DFT (PBEsol) run on anti-ThCr2Si2-type La₂BiO₂, cerium-for-lanthanum substitution, 10% Ce-doped (remark: doubtful: the average over energy may be far from the value at the Fermi level itself, and can even change the other way) finished: average DOS within approximately ±0.4 eV of the Fermi level = 0.630 states/eV per atom
rSCAN run on Pb₃Sn₂Se₂Te₃ in R3m (remark: doubtful: it includes the strain energy of another functional's geometry) finished: heat of formation = -0.47 eV/atom
r2SCAN+D3(BJ) run on Cu7Zn in Fm-3m, neutral C interstitial, 32-atom cell finished: average DOS within approximately ±0.4 eV of the Fermi level = 0.282 states/eV per atom
DFT (PBEsol) run on ordered Cd₀.₈Hg₀.₂S₀.₈Se₀.₂ in R3m finished: lowest q = 0 optical phonon frequency ν_opt (minus sign if imaginary) = 21.98 cm⁻¹
DFT (r2SCAN) run on Zr₂TiMoZn₂ in Cmmm finished: avg. distance from Zr to its 14 NNs = 3.047 angstrom
DFT (LDA) run on tungsten dichloride dioxide (WO₂Cl₂) in Cc, 2D slab, 2 layers thick finished: EA = 5.92 eV
DFT (PBEsol) run on RhNi in I4₁/amd finished: average DOS within approximately ±0.2 eV of the Fermi level = 1.600 states/eV per atom, Fermi velocity averaged over the Fermi surface = 2.599 10⁵ m/s
DFT (r2SCAN) run on AgBiSF2 in Cmcm, (100) surface, 5.7 Å film finished: surface energy per unit area = 0.43 J/m²